Q: What does DFT-LDA give for Zn2SnTe3 (space group P-3m1)?
A: The density of states within about 0.2 eV of the Fermi level is 0.178 states/eV per atom.

Task: estimate the LAK result for orthorhombic palladium monogermanide (PdGe) (space group #63).
Answer: density of states within about 0.2 eV of the Fermi level 0.403 states/eV per atom

Task: estimate the r2SCAN meta-GGA result for TiCo (space group Pm-3m) (remark: not the ground state).
Answer: density of states within about 0.2 eV of the Fermi level 0.605 states/eV per atom, mean Fermi velocity 4.168 10⁵ m/s, spin polarisation near the Fermi level 64.72 % and largest spin moment on one atom 1.364 μB

Task: estimate the r2SCAN meta-GGA result for tetragonal Bi2RuFeO6 (space group #123) (pressurized to 10 GPa).
Answer: density of states within about 0.2 eV of the Fermi level 0.236 states/eV per atom, spin polarisation near the Fermi level -56.12 % and largest spin moment on one atom 3.962 μB

Task: estimate the r2SCAN meta-GGA result for monoclinic Ga4AlN3As2 (space group #8).
Answer: density of states within about 0.2 eV of the Fermi level 0.030 states/eV per atom

Q: What does HSE06 hybrid DFT give for orthorhombic MnPt4CoNi3 (space group #44) (biaxial ε_∥ = +3%, (001) plane)?
A: The density of states within about 0.2 eV of the Fermi level is 0.405 states/eV per atom, the spin polarisation near the Fermi level is -22.34 % and the largest spin moment on one atom is 4.196 μB.

Q: What does r2SCAN meta-GGA give for hexagonal CoWSb2 (space group #194) (remark: doubtful)?
A: The density of states within about 0.2 eV of the Fermi level is 0.473 states/eV per atom.

Q: What does r²SCAN+SOC give for cubic WGaCl6 (space group #216)?
A: The density of states within about 0.2 eV of the Fermi level is 0.892 states/eV per atom.

Q: What does r2SCAN meta-GGA give for orthorhombic YWO4 (space group #65)?
A: The density of states within about 0.2 eV of the Fermi level is 0.408 states/eV per atom.

Task: estimate the r2SCAN meta-GGA result for Ni2AgCu2Al5 (space group C2/m) (-1.2% biaxial strain in the (010) plane).
Answer: density of states within about 0.2 eV of the Fermi level 0.262 states/eV per atom and mean in-plane stress, positive in tension -3.283 GPa

Q: What does HSE06 hybrid DFT give for monoclinic IrGe (space group #14)?
A: The density of states within about 0.2 eV of the Fermi level is 0.041 states/eV per atom.

Task: estimate the r2SCAN meta-GGA result for tetragonal EuNiSn3 (space group #107).
Answer: density of states within about 0.2 eV of the Fermi level 0.430 states/eV per atom, spin polarisation near the Fermi level 25.46 % and largest spin moment on one atom 6.526 μB

Task: estimate the GGA-PBEsol result for NbW6 (space group C2/m).
Answer: density of states within about 0.2 eV of the Fermi level 0.380 states/eV per atom

Q: What does HSE06 hybrid DFT give for hexagonal diplatinum silicide (Pt2Si) (space group #189) (under +6.75% shear between [1-100] and [0001])?
A: The density of states within about 0.2 eV of the Fermi level is 0.164 states/eV per atom.

Task: estimate the DFT-LDA result for D019 MoCo3 (space group #194) (biaxial ε_∥ = +1%, (0001) plane).
Answer: density of states within about 0.2 eV of the Fermi level 1.035 states/eV per atom, spin polarisation near the Fermi level -0.06 % and largest spin moment on one atom 0.038 μB

Q: What does r2SCAN meta-GGA give for tetragonal YbPd5Al2 (space group #139) (remark: doubtful)?
A: The density of states within about 0.2 eV of the Fermi level is 0.329 states/eV per atom.

Q: What does HSE06 hybrid DFT give for monoclinic ScCr5 (space group #12)?
A: The density of states within about 0.2 eV of the Fermi level is 0.627 states/eV per atom.

Task: estimate the GGA-PBEsol result for hexagonal YZnSn (space group #194).
Answer: density of states within about 0.2 eV of the Fermi level 0.453 states/eV per atom

Task: estimate the r2SCAN meta-GGA result for a 2D slab of NbSnSe4 (biaxially strained in plane by +2%).
Answer: density of states within about 0.2 eV of the Fermi level 0.478 states/eV per atom, energy relative to the unstrained cell 6.999 meV/atom and mean in-plane stress, positive in tension 1.285 N/m

Q: What does GGA-PBEsol give for Mo2Cr2C3 (space group C2/m)?
A: The density of states within about 0.2 eV of the Fermi level is 0.650 states/eV per atom.

Task: estimate the rVV10 result for ω-titanium (under +3.6% shear between [11-20] and [1-100]).
Answer: density of states within about 0.2 eV of the Fermi level 1.040 states/eV per atom and mean Fermi velocity 2.124 10⁵ m/s

Task: estimate the GAM result for tetragonal Ta5WCo4 (space group #123) (remark: doubtful).
Answer: density of states within about 0.2 eV of the Fermi level 1.295 states/eV per atom

Task: estimate the HSE12s result for Mn3Co3Ni2 (space group Immm) (+3% biaxial strain in the (100) plane, other dimensions held).
Answer: density of states within about 0.2 eV of the Fermi level 0.571 states/eV per atom, spin polarisation near the Fermi level -62.60 % and largest spin moment on one atom 3.947 μB

Q: What does HISS give for rhombohedral MoCo5Al2 (space group #166) (remark: doubtful: the run may have ended in a false, metastable or unconverged electronic or spin state)?
A: The density of states within about 0.2 eV of the Fermi level is 0.377 states/eV per atom, the spin polarisation near the Fermi level is -15.35 % and the largest spin moment on one atom is 1.962 μB.